Simulation summary

* low-cristobalite SiO2(101) (single-silanol coverage: 4.9 nm⁻²), gain peak (mostly the O-H stretch of hydrogen-bonded OH bonded to Si) in the infrared difference spectrum (after less before, reacting groups only, field normal to the surface, 20 cm-1 line width) of the step O-H* + Hf(NEtMe)4 → O-Hf(NEtMe)3* + HNEtMe, lateral cell size 1.6 nm²: r2SCAN+rVV10 (remark: such values missed their lab check in r2SCAN+rVV10; the product may have lower forms) harmonic normal-mode frequency 2641 cm-1
* Si2N2O (Cmc21), vacancy of Si, charge +1, spin 1/2, about C1 symmetry: PBEsol on HSE06 geometries (remark: the state is in doubt) integrated spin density summed over all N sites 0.33 electrons, integrated spin density summed over all O sites 0.67 electrons, integrated spin density summed over all Si sites -0.01 electrons